First-principles data

compound, case, functional, remark, shortest unit-cell edge [Å], median cell edge length [Å], length of the longest cell axis [Å], formula unit volume Vfu [Å^3], max. displacement from ideal site [Å]
anatase-type TiO2 containing 1 interstitial Li and 1 Ti-site Ga for every 16 formula units, "stress-free C2 structure, lowest-energy arrangement identified", r2SCAN+rVV10, not checked against measurements, 3.789, 3.789, 9.503, 34.10, 0.07